Simulation summary

Within r2SCAN+U+rVV10 shifted to the HSE06 gap, Co₂CdBr₆ (C2/m, No. 12) is found to have an index of refraction along b at a wavelength of 589 nm of 1.95, a refractive index at 589 nm at 6° to the c axis of 1.97 and a refractive index n for 589 nm light polarised nearly normal to the b–c plane of 1.98.

Fe4O3F5 (Cmcm) was studied in r2SCAN+U shifted to the HSE06 gap, where its real part of the refractive index for E ∥ a at 589 nm equals 1.79, its index of refraction along b at a wavelength of 589 nm equals 2.25 and its index of refraction for c-polarized light (589 nm) equals 1.92.

CrLi₅Br₈ (Cmmm, No. 65) was studied in r2SCAN+U shifted to the HSE06 gap, where its real part of the refractive index for E ∥ a at 589 nm equals 1.96, its index of refraction along b at a wavelength of 589 nm equals 1.96 and its index of refraction for c-polarized light (589 nm) equals 1.97.

Within r2SCAN shifted to the HSE06 gap, lutetium calcium oxyborate (Ca₄LuO(BO₃)₃) (Cm, No. 8) is found to have a refractive index at 589 nm at 20° to the c axis of 1.72, an index of refraction along b at a wavelength of 589 nm of 1.74 and a refractive index n at 31° from [100] (λ = 589 nm) of 1.75.